First-principles data

Task: estimate the rev-vdW-DF2 result for the sublimation 1/4 Zn4(C5H9O2)4(Et)4(s) → ZnC7H14O2(g) (C5H9O2 has SMILES [O-]CC1CCCO1) (molecular crystal, space group I41/a, 2 formula units per primitive cell) (remark: this method missed its lab check on differences between like compounds).
Answer: change in zero-point energy on sublimation -1.4 kJ/mol

Task: estimate the rev-vdW-DF2 result for solid Cr(C5H5)(allyl)(CO)2 (molecular crystal, space group P21/c, 8 formula units per primitive cell, an ordered model of a disordered crystal) (remark: this method missed its lab check on differences between like compounds).
Answer: change in zero-point energy on sublimation -3.8 kJ/mol